{"formula": "YSc₂S₃", "sg": "P3̄m1, trigonal", "xc": "r²SCAN", "shear modulus [GPa]": 55, "modulus of elasticity [GPa]": 141}
{"formula": "Mg₁₅PbSn₁₆As₁₆P₁₆", "sg": "C2, monoclinic", "xc": "HSEsol", "magnetization M [Bohr magnetons per atom]": 0.00}
{"formula": "YCo₂B₂", "sg": "I4/mmm, tetragonal", "xc": "r²SCAN", "shear modulus [GPa]": 114, "modulus of elasticity [GPa]": 275}
{"formula": "Ti₄N", "sg": "Cmmm, orthorhombic", "case": "Ir at infinite dilution", "xc": "r²SCAN", "dilute heat of solution of Ir [eV]": -0.63, "dissolution energy of iridium at saturation [eV]": 1.83, "volume change per Ir solute atom [Å^3]": -4.6}